Computed values

Within r²SCAN+SOC, GePb₁₀C in No. 156 is found to have a mean density of states in a window of roughly ±0.4 eV centred on EF of 0.294 states/eV per atom. Within AM05, Au₅Sn in No. 155 is found to have a mean density of states in a window of roughly ±0.4 eV centred on EF of 0.273 states/eV per atom. MnCr₂Te₄ in No. 2 was studied in GGA-PBEsol, where its mean density of states in a window of roughly ±0.4 eV centred on EF equals 0.541 states/eV per atom, its Voigt–Reuss–Hill shear modulus equals 26.95 GPa, its Young's modulus (Voigt–Reuss–Hill average) equals 68.12 GPa, its highest Gamma-point phonon wavenumber of the calculated cell equals 226.7 cm-1, its maximum local spin moment equals 3.764 μ_B and its Poisson's ratio (Voigt–Reuss–Hill average) equals 0.264. Within HSE, Zr₄Pd₄Li₃Ag in No. 44 is found to have a mean density of states in a window of roughly ±0.4 eV centred on EF of 0.394 states/eV per atom. Within WC, cubic perovskite PbMoO₃ in No. 221 is found to have a mean density of states in a window of roughly ±0.4 eV centred on EF of 0.464 states/eV per atom. TaNbAgCl12 in P1 was studied in r²SCAN+D3(BJ) (remark: doubtful: the average over energy may be far from the value at the Fermi level itself, and can even change the other way), where its mean density of states in a window of roughly ±0.4 eV centred on EF equals 0.200 states/eV per atom. Within r²SCAN+SOC, InGa₅P₃Sb₃ in No. 156 (on the lattice of InGa5P3As3) is found to have a mean density of states in a window of roughly ±0.4 eV centred on EF of 0.116 states/eV per atom. PtPd2 in P-3m1 was studied in r²SCAN, where its mean density of states in a window of roughly ±0.4 eV centred on EF equals 1.600 states/eV per atom. Within r²SCAN+D3(BJ), Zr₃TaSi₄Te₄ in No. 107 is found to have a mean density of states in a window of roughly ±0.4 eV centred on EF of 0.272 states/eV per atom and a highest Gamma-point phonon wavenumber of the calculated cell of 368.4 cm-1. Within vdW-DF-cx, VAu₅ in No. 10 (+1.5% biaxial strain in the (001) plane) is found to have a mean density of states in a window of roughly ±0.4 eV centred on EF of 0.701 states/eV per atom and a maximum local spin moment of 2.317 μ_B. Al₂GaB₆ in No. 166 was studied in r²SCAN, where its mean density of states in a window of roughly ±0.4 eV centred on EF equals 0.121 states/eV per atom, its highest Gamma-point phonon wavenumber of the calculated cell equals 958.2 cm-1 and its formation energy referenced to the P6/mmm phases of AlB₂ and GaB₂ equals 16.47 meV atom⁻¹. NiPtTe₁₀ in No. 12 was studied in HISS, where its mean density of states in a window of roughly ±0.4 eV centred on EF equals 0.262 states/eV per atom and its formation energy referenced to the P2/m phases of PtTe₅ and NiTe₅ equals 3.885 meV atom⁻¹.